Simulation summary

HSE06 on r2SCAN+rVV10 geometries predicts that an unsupported 4-cation-layer Hf0.5Zr0.5O2 (001) slab cleaved from the tetragonal P42/nmc phase (indexed using lattice parameters 3.6, 3.6 and 5.2 Å, Hf planes alternating with Zr planes, 2 exchange(s) of type O → 2 F per 26 Å² on each of the two surfaces) (remark: not checked against measurements; the film left that phase as it relaxed, and what it became depends on the search; the k-mesh can miss a band edge) has an ionisation potential averaged over the two faces of 9.43 eV, a χ (mean of both faces) of 3.38 eV and a calculated VBM–CBM gap (counting any surface states) of 6.05 eV.